Computed values

## rhombohedral Li4Mo3O8 in R3m, no. 160
r²SCAN+U results
density: 5.15 g/cm³
energy above competing phases: 60 meV/atom

## orthorhombic Mn2NiO6Pt in Cmmm, no. 65
r²SCAN+U results
density: 7.42 g/cm³
energy above competing phases: 72 meV/atom
states at Fermi level: 0.19 per eV per atom

## tetragonal AgCd2Pd in P4/mmm, no. 123
r²SCAN results
density: 10.22 g/cm³
energy above competing phases: 4 meV/atom
cohesive energy: 2.54 eV/atom
states at Fermi level: 0.31 per eV per atom

## MgSnO3 in R3c
vdW-DF-cx results
density: 5.63 g/cm³
energy above competing phases: 1 meV/atom

## tetragonal HfO6Zr2 in P42/nmc, no. 137
r²SCAN results
density: 7.51 g/cm³
energy above competing phases: 34 meV/atom
cohesive energy: 7.59 eV/atom

## monoclinic Li7Rh in P21/m, no. 11
r²SCAN results
density: 1.90 g/cm³
energy above competing phases: 30 meV/atom
cohesive energy: 2.08 eV/atom
states at Fermi level: 0.34 per eV per atom

## ScMoB4 in Cmcm
r²SCAN results
density: 5.60 g/cm³
energy above competing phases: 33 meV/atom
cohesive energy: 6.48 eV/atom
states at Fermi level: 0.28 per eV per atom

## cubic LiPd in Fd-3m, no. 227
PBE results
density: 6.40 g/cm³
energy above competing phases: 105 meV/atom
cohesive energy: 2.99 eV/atom
states at Fermi level: 0.45 per eV per atom